First-principles data

When a H_O center in monoclinic HfO₂ (at the 4e position, surrounded by 3 hafnium and 1 oxygen atoms averaging 2.19 Å away) is calculated with HSE06, the distance from the H atom to its nearest neighbour, Hf (charge +1) is 2.09 Å, the displacement of the H atom from the lattice site (charge +1) is 0.06 Å, the distance from the H atom to its nearest neighbour, Hf (charge 0) is 2.09 Å, the displacement of the H atom from the lattice site (charge 0) is 0.13 Å, the distance from the H atom to its nearest neighbour, Hf (charge -1) is 2.02 Å and the displacement of the H atom from the lattice site (charge -1) is 0.48 Å.